crystal; symmetry; system; functional; remark; κL (300 K, defect IFC perturbation only) [W/mK]
monoclinic gallium sesquioxide; -; Br incorporated on the O sublattice, threefold (two octahedral Ga neighbors) O site, charge +1, no free-carrier scattering, 1e20 defects/cm³, averaged over directions; PBEsol (partly with r2SCAN force constants) + T-matrix and Boltzmann transport; "the same calculation in r2SCAN missed its lab check on dopants that give free carriers; the defect's scattering is probably a little low"; 14.3
3C-SiC; F-43m; Cu on Si's site, charge -1, 2 unpaired electrons, no free-carrier scattering, 1e20 defects/cm³; PBEsol (partly with r2SCAN force constants) + T-matrix and Boltzmann transport; "the same calculation in r2SCAN missed its lab check on dopants that give free carriers; the defect's scattering is probably a little low; leaves out scattering by the defect's spin or reorientation; may not be converged in the phonon mesh; rough, as its electronic state depends on the k-points; sensitive to a small gap between the defect's levels"; 114